DFT results

* Li2BaSiO4 (lithium barium orthosilicate) (I-42m), (100) plane strained biaxially by +1%: r2SCAN+rVV10 (remark: doubtful) hole mass (harmonic mean over directions) 1.245 m_e
* W2HfSe8 (P-3m1): r2SCAN+D3(BJ) density 6.205 g/cm³, mean distance to the nearest neighbour 2.326 Å, lattice constant a 7.530 Å, lattice constant c 6.420 Å, mean distance from the Se site to its first shell of neighbours 2.309 Å
* LuLiO2 (I41/amd), (110)-plane biaxial strain: +1.5%, cell clamped out of plane: PBEsol hole mass (harmonic mean over directions) 1.001 m_e, energy relative to the unstrained cell 3.742 meV/atom, mean in-plane stress, positive in tension 3.803 GPa
* RuIn3 (P42/mnm): r2SCAN shear modulus (Hill average) 53.66 GPa, Young's modulus (Hill average) 135.3 GPa, elastic constant C11 165.5 GPa, elastic constant C12 63.78 GPa, elastic constant C13 69.06 GPa